Computed values

At the HISS level, near-interfacial V_O defect with one H atom added, a-Al2O3 on a-InGaZn4O7 (distance from interface 1 into the amorphous Al2O3: 1.9 Å) (remark: one site in one model; shallow levels aren't counted; the passivant doesn't stay bonded at the defect) shows a charge state stable throughout the band gap of amorphous InGaZn4O7 of 3 e. At the r2SCAN level, O vacancy near the amorphous HfO2/amorphous InGaZn4O7 interface (1.0 Å from interface 1 in a-HfO2, coordinated by 2 Hf and 1 Zn) (remark: one site in one model; shallow levels aren't counted; the defect moves or rebonds away from this site; a lower structure may be missing) shows a charge state stable throughout the band gap of amorphous InGaZn4O7 of 2 e.